Calculated properties

an Al2=O• dangling bond near the a-Al2O3/1L MoS2 interface (1.2 Å into the amorphous Al2O3 from interface 1, total charge 0, reaction: O-H → bare O + H on a nearby anion) was studied in r2SCAN+rVV10 (remark: one path at one site in one model; the end is hardly a minimum; not checked against measurements), where its reverse reaction barrier equals 0.02 eV and its energy difference between final and initial states, E_f − Ei equals 0.09 eV.

Within optB88-vdW//rev-vdW-DF2, the surface reaction Al(CH3)2ClI* → Al(CH3)2Cl* + I* over η2-CuAl(001) (Al/Cu termination, b < c < a setting) (remark: this method puts whole depositions too far uphill) is found to have an energy change of the surface reaction, each species adsorbed on its own of -0.30 eV.

Within PBEsol on r2SCAN geometries, substitutional Re on the Ru site in amorphous Ru80P20 (mean value over the sites sampled) (remark: not checked against measurements; a learned potential made the glass; sites were chosen for an easy hop of the host's atom) is found to have a solute–vacancy binding energy for an adjacent Ru vacancy (positive = attraction) of -0.04 eV and a migration energy for exchange with a neighbouring Ru vacancy of 1.10 eV.

Within transition-state theory with Eckart tunneling on PW6B95-D3(BJ)//ωB97X-D3(BJ), the homogeneous gas reaction in which RuH2(PF3)3 oxidatively adds Si2H6 to afford RuH2(SiH3)2(PF3)3 (remark: the same calculation in ωB97M-V missed its lab check on rates; overstated, as the saddle lies below the reactants; may be far slower at low pressure) is found to have a log10(k∞/cm³ molecule⁻¹ s⁻¹) at 100 °C of -12.5, a log10(k∞/cm³ molecule⁻¹ s⁻¹) at 200 °C of -13.1, a log10(k∞/cm³ molecule⁻¹ s⁻¹) at 300 °C of -13.5 and a log10(k∞/cm³ molecule⁻¹ s⁻¹) at 400 °C of -13.7.